First-principles data

Compound & Space group & System & Method & Result \\
\hline
SnTeHBr & R3m, no. 160 & - & r²SCAN+D3(BJ) & density 5.838 g/cc; average distance from each atom to its closest neighbor 2.602 Å; unit cell dimension a 3.578 Å; lattice constant c 25.19 Å; Sn-site bond length averaged over the 3 nearest neighbours 2.077 Å \\
La2Ag4ZnIn3 & Amm2, no. 38 & +4.5% [100]/[010] shear strain & PET-OMAD-S (machine-learned potential) & E_strain 2.699 meV atom⁻¹; stress in shear 0.834 GPa \\